Within PBEsol, TiNb$_3$C$_4$ [Pm$\bar{3}$m, cubic] (on the lattice of Nb3CrC4) is found to have a D(E) averaged from about 0.2 eV below to about 0.2 eV above E$_F$ of 0.321 states/eV per atom.
GeSi3 [C2/m] was studied in PET-OMat-S (machine-learned potential), where its V/N equals 21.1 Å^3/atom.
Within HSE06, Cu$_3$AgCl$_4$ [I$\bar{4}$2m, tetragonal] (-1.6% biaxial strain in the (001) plane) is found to have a relative change in the (001) interplanar spacing of 2.545 %.
Rb$_2$CaCd$_2$O$_4$ [C2/m, monoclinic] was studied in PBEsol, where its static relative permittivity equals 10.3.
SrMgZnAl [F$\bar{4}$3m, cubic] (at 1.5 GPa) was studied in r2SCAN+D4, where its V/N equals 22.4 Å^3/atom.
MgHg3S3Se [R3m] (on the lattice of CdHg3S3Se) was studied in r2SCAN50+SOC, where its calculated lowest direct bandgap equals 2.548 eV.
Within LDA, ZrRu$_2$Ge [P4/mmm, tetragonal] is found to have a heat of formation of -0.57 eV atom⁻¹.
InGa$_3$BP$_5$ [R3m, rhombohedral] was studied in HSE06, where its CBM effective mass equals 0.21 m_e.
Within LDA, Fe7Pd [Im-3m] is found to have a D(E) averaged from about 0.2 eV below to about 0.2 eV above E$_F$ of 1.191 states/eV per atom, a spin polarisation near the Fermi level of 4.10 % and a max. atomic spin moment m$_s$ of 2.315 μB.
Within LDA, AlTiSr2O6 [Fm-3m] is found to have a heat of formation of -3.55 eV atom⁻¹.
Within PBEsol, SrCa$_4$O$_5$ [C2/m, monoclinic] (-0.8% biaxial strain in the (001) plane) (remark: without LO-TO splitting) is found to have a highest-frequency Γ mode without LO–TO splitting of 468 1/cm.
Within PET-OMat-S (machine-learned potential), Mg$_3$Cu$_4$Al [P4/mmm, tetragonal] is found to have a lowest zone-center optical phonon frequency (negative if imaginary) of 86.15 1/cm.